Calculated properties

[r2SCAN ΔSCF on r2SCAN+rVV10 geometries] hydroxylated monoclinic HfO2(-111), with 2.3 terminal OH and 2.3 bridging OH per nm², surface O atom (bonded to H and Hf, and to Mo of the adsorbate; donating an H bond to O; 0.1 Å above the adsorbate-free surface's top heavy atom) beside intact adsorbed MoF6, coverage 0.76 per nm² (remark: its lab check passed, but had no case like this; partly dissociated, with a bond stretched by over 18%): O 1s core ionization energy (relative to the vacuum level of the surface with no adsorbate, calibrated using one experimental peak) = 537.10 eV, oxygen 1s core-electron binding energy shift (ΔCEBE) from the same level in the substrate = 1.90 eV, O 1s initial-state shift vs. the substrate line = 1.41 eV, final-state (screening) contribution to the O 1s binding energy shift from the substrate line = 0.49 eV
[PBEsol ΔSCF on r2SCAN+rVV10 geometries] Cu(111) (clean surface), O atom (bonded to C; one of 4 alike) of intact adsorbed W(CO)6, coverage 1.14 × 10¹⁴ cm⁻² (remark: its lab check passed, but had no case like this; at best metastable, as a reacted form is lower; a charge-transfer final state, so the main line may lie higher): O 1s binding energy (referenced to the Fermi level, calibrated to one measured line) = 532.93 eV
[PBEsol ΔSCF on HSE06 geometries] Si2N2O on Si(001), mean line of the regular O atoms inside the amorphous Si2N2O in a stack (remark: one small model of the interface): O 1s binding energy relative to the Si valence band maximum, calibrated to one experimental peak = 531.99 eV
[PBEsol ΔSCF on r2SCAN+rVV10 geometries] bare a-InGaZnO₄, surface O atom (bonded to 2 Ga, and to Ti of the adsorbate; 0.2 Å below the adsorbate-free surface's top heavy atom) beside intact adsorbed Ti(NMe2)4, coverage 0.86 × 10¹⁴ cm⁻² (remark: its lab check passed, but had no case like this; one small patch, and a learned potential made the glass; at best metastable, as a reacted form is lower): O 1s core ionization energy (relative to the vacuum level of the surface with no adsorbate, calibrated using one experimental peak) = 536.00 eV, oxygen 1s core-electron binding energy shift (ΔCEBE) from the same level in the substrate = -0.09 eV
[PBEsol ΔSCF on r2SCAN+rVV10 geometries] Ru(0001) (clean surface), O atom (in C4O4W; bonded to C; one of 2 alike) of the adsorbed product of the step W(CO)5* → W(CO)4* + CO* (earlier: W(CO)6 dissociates at its bond to CO), coverage 0.99 × 10¹⁴ cm⁻² (remark: its lab check passed, but had no case like this; the product may have lower forms; a charge-transfer final state, so the main line may lie higher): O 1s binding energy (referenced to the Fermi level, calibrated to one measured line) = 532.20 eV
[r2SCAN ΔSCF on r2SCAN+rVV10 geometries] α-cristobalite SiO2(101) with 4.9 single silanols per nm², O atom (in C2H8AlHfO3; bonded to Al and Hf; accepting an H bond from O) of the adsorbed product of the step Hf-O-H* + AlMe3 → Hf-O-AlMe2* + CH4 (earlier: HfCl4 binds at O-H and loses Cl as HCl, then H2O replaces the grafted group's Cl with OH, releasing HCl (three times)), coverage 0.61 per nm² (remark: its lab check passed, but had no case like this; the product may have lower forms): O 1s core ionization energy (relative to the vacuum level of the surface with no adsorbate, calibrated using one experimental peak) = 536.02 eV, oxygen 1s core-electron binding energy shift (ΔCEBE) from the same level in the substrate = -1.95 eV, O 1s initial-state shift vs. the substrate line = -1.15 eV, final-state (screening) contribution to the O 1s binding energy shift from the substrate line = -0.80 eV
[r2SCAN ΔSCF] monoclinic HfO₂(010) film with W(110) top and bottom electrodes and 5.6 × 10¹⁴ cm⁻² of extra oxygen, O atom (bonded to 2 Hf at 1.99 Å with an angle of 109°; 2.0 Å from the defect's centre; 1.8 Å into the monoclinic HfO2(010) from the electrode's outer plane) at a W vacancy (in the electrode's outer plane) in a stack (remark: atoms' shifts narrowly missed their lab check; one small model of the interface; the oxide's binding energies are probably too high): O 1s binding energy relative to the Fermi level, calibrated to one measured line = 530.21 eV
[HSE06 ΔSCF on r2SCAN+rVV10 geometries] bare monoclinic ZrO2(-111), surface O atom (bonded to H and 2 Zr; 0.1 Å above the adsorbate-free surface's top heavy atom) beside reacted H2S (split into SH (on Zr) and H (on O)), coverage 0.75 per nm² (remark: its lab check passed, but had no case like this; other products may be lower): O 1s core ionization energy (relative to the vacuum level of the surface with no adsorbate, calibrated using one experimental peak) = 536.67 eV, oxygen 1s core-electron binding energy shift (ΔCEBE) from the same level in the substrate = 1.49 eV
[PBEsol ΔSCF on r2SCAN+rVV10 geometries] hydroxylated α-Al₂O₃(0001) termination with 15.3 μ-OH/nm², O atom (in C8H11O2Si; bonded to C and Si; accepting an H bond from O; one of 2 alike) of the adsorbed product of the step O-H* + SiPh(OMe)3 → O-SiPh(OMe)2* + MeOH, coverage 0.73 × 10¹⁴ cm⁻² (remark: its lab check passed, but had no case like this; the product may have lower forms): O 1s core ionization energy (relative to the vacuum level of the surface with no adsorbate, calibrated using one experimental peak) = 537.00 eV, oxygen 1s core-electron binding energy shift (ΔCEBE) from the same level in the substrate = 2.66 eV
[PBEsol ΔSCF on r2SCAN geometries] monoclinic HfO₂(010) slab contacted on both sides by TiN(001), with a surplus of 3.7 O atoms nm⁻², O atom (bonded to 3 Hf at 2.00 to 2.18 Å; 4.3 Å into the monoclinic HfO2(010) from the electrode's outer plane) in a stack (remark: atoms' shifts narrowly missed their lab check; one small model of the interface; the oxide's binding energies are probably too high): O 1s binding energy relative to the Fermi level, calibrated to one measured line = 530.62 eV
[RPBE ΔSCF on r2SCAN+rVV10 geometries] Mo(110)-(2×1) with 0.5 ML of O in threefold hollow sites, O atom (bonded to H and C; donating an H bond to O) of intact adsorbed EtCOOH, coverage 0.89 × 10¹⁴ cm⁻² (remark: its lab check passed, but had no case like this): O 1s binding energy (referenced to the Fermi level, calibrated to one measured line) = 533.31 eV
[HSE06 ΔSCF on r2SCAN+rVV10 geometries] H/Si(100)-(2×1) (1 ML, one H per dimer atom), O atom (in C2HF3O2; bonded to H and C) of reacted CF3COOH (inserted into a surface Si-Si bond), coverage 0.85 × 10¹⁴ cm⁻² (remark: other products may be lower): O 1s core ionization energy (relative to the vacuum level of the surface with no adsorbate, calibrated using one experimental peak) = 537.98 eV
[r2SCAN ΔSCF on r2SCAN+rVV10 geometries] Rh(111) (clean surface), O atom (in C5O5W; bonded to C and W) of the adsorbed product of the step W(CO)5* → W(CO)4* + CO* (earlier: W(CO)6 dissociates at its bond to CO), coverage 1.01 × 10¹⁴ cm⁻² (remark: its lab check passed, but had no case like this; the product may have lower forms): O 1s binding energy (referenced to the Fermi level, calibrated to one measured line) = 530.80 eV
[r2SCAN ΔSCF on r2SCAN+rVV10 geometries] W(110) (clean surface), O atom (in C8H10O2Ru; bonded to C, and to 2 W of the surface) of reacted tricarbonyl(2,3-dimethylbutadiene)ruthenium (split into C8H10O2Ru (on W) and CO (on W)), coverage 0.88 × 10¹⁴ cm⁻² (remark: its lab check passed, but had no case like this; other products may be lower): O 1s binding energy (referenced to the Fermi level, calibrated to one measured line) = 531.24 eV
[PBEsol ΔSCF on r2SCAN+rVV10 geometries] bare Ir(111), O atom (bonded to Mo, and to Ir of the surface) of intact adsorbed MoO2Cl2, coverage 0.98 per nm² (remark: its lab check passed, but had no case like this; partly dissociated, with a bond stretched by over 18%; at best metastable, as a reacted form is lower): O 1s binding energy (referenced to the Fermi level, calibrated to one measured line) = 529.90 eV
[PBEsol ΔSCF on r2SCAN+rVV10 geometries] fluorinated rutile TiO2(110), with 5.2 terminal F and 5.2 bridging F per nm², surface O atom (bonded to 3 Ti; 1.9 Å below the surface's top heavy atom; one of 12 alike) (remark: its lab check passed, but had no case like this; one of several forms of this termination; the surface is metastable, as it has a lower form): binding energy E_b of the oxygen 1s level with respect to the vacuum level on a scale anchored to one measured peak = 537.41 eV, oxygen 1s core-electron binding energy shift (ΔCEBE) from the same level in the substrate = 0.37 eV
[PBEsol ΔSCF on r2SCAN+rVV10 geometries] hydroxylated wurtzite ZnO(0001) surface with 5.6 OH per nm² in bridge sites, O atom (in C5H7O2; bonded to C, and to Zn of the surface; one of 2 alike) of reacted acetylacetone (enol) (split into C5H7O2 (on Zn) and H (on O)), coverage 0.92 × 10¹⁴ cm⁻² (remark: the slab has an unscreened polarization field; the slab's own field lowers the top's lines by roughly 0.2 eV against the substrate's; other products may be lower): O 1s core ionization energy (relative to the vacuum level of the surface with no adsorbate, calibrated using one experimental peak) = 534.98 eV, oxygen 1s core-electron binding energy shift (ΔCEBE) from the same level in the substrate = 1.45 eV
[PBEsol ΔSCF on r2SCAN+rVV10 geometries] gaseous dimanganese decacarbonyl (Mn2(CO)10), O atom (bonded to C; one of 10 alike), in the isolated-molecule limit (remark: its lab check passed, but lacked some of these elements): binding energy E_b of the oxygen 1s level with respect to the vacuum level on a scale anchored to one measured peak = 539.86 eV, shift in O 1s core ionisation energy relative to oxygen attached to 2 H in H₂O gas = -0.04 eV
[RPBE ΔSCF on r2SCAN+rVV10 geometries] clean C54 TiSi₂(001) surface, O atom (in OH; bonded to H, and to Ti of the surface; accepting an H bond from O) of reacted H2O2 (split into OH (on Ti) and OH (on Si and Ti)), coverage 0.64 × 10¹⁴ cm⁻² (remark: its lab check passed, but had no case like this; the thin slab distorts; the surface is metastable, as it has a lower form; other products may be lower): O 1s binding energy (referenced to the Fermi level, calibrated to one measured line) = 531.29 eV
[r2SCAN ΔSCF on HSE06 geometries] model 4 of SiO₂ on polar 4H-SiC surfaces, mean line of the regular O atoms inside the amorphous SiO2 in a stack (remark: one small model of the interface): XPS binding energy of O 1s with respect to the valence band edge of 4H-SiC, calibrated to a single experimental line = 531.39 eV
[PBEsol ΔSCF on r2SCAN+rVV10 geometries] amorphous Si3N4 with 4.3 NH2 and 4.3 NH per nm², O atom (bonded to N and Si of the surface) of adsorbed atomic O, coverage 0.86 per nm² (remark: its lab check passed, but had no case like this; one small patch, and a learned potential made the glass; the surface is metastable, as it has a lower form; a bond of the surface opens; less sure, as electrons probably drifted into a level that the hole pulls down): O 1s core ionization energy (relative to the vacuum level of the surface with no adsorbate, calibrated using one experimental peak) = 535.97 eV
[r2SCAN ΔSCF on r2SCAN+rVV10 geometries] clean monoclinic WO₃(001) surface (remark: its lab check passed, but had no case like this): interior O 1s XPS peak position (ca. 8 Å deep) on a vacuum-referenced binding-energy scale calibrated with one measured line = 536.94 eV